DFT results

BEEF-vdW run on SnZr4Se10 [#12] (remark: doubtful: it includes the strain energy of another functional's geometry) finished: heat of formation = -1.11 eV atom⁻¹
optPBE-vdW run on Co3Fe2 [#166] (remark: not the ground state; doubtful: it includes the strain energy of another functional's geometry) finished: heat of formation = 0.09 eV atom⁻¹
DFT-PBEsol run on GaV2C MAX phase finished: heat of formation = -0.60 eV atom⁻¹
DFT (r2SCAN) run on K2SiAsP [#46] finished: heat of formation = -0.60 eV atom⁻¹
PET-OMAD-S (machine-learned potential) run on Nb3Ta4 [#166] finished: heat of formation = 0.00 eV atom⁻¹
MS1 run on Zr3N2 [#167] (remark: doubtful: it includes the strain energy of another functional's geometry) finished: heat of formation = -1.47 eV atom⁻¹
MACE-MPA-0 (machine-learned potential) run on Ba5Se3STe [Imm2] finished: heat of formation = -1.99 eV atom⁻¹
DFT-PBEsol run on V2Zn2MgO8 [#12] finished: heat of formation = -2.18 eV atom⁻¹